When copper dissolved at low concentration in cubic titanium carbide Ti<sub>8</sub>C<sub>7</sub> (space group P4<sub>3</sub>32, No. 212) is calculated with r²SCAN, the change of volume by one atom of Cu is 9.3 Å³.
When a single copper impurity atom in MgScZr₃CN₄ (space group Imm2, #44) is calculated with r²SCAN, the change of volume by one atom of Cu is 2.0 Å³.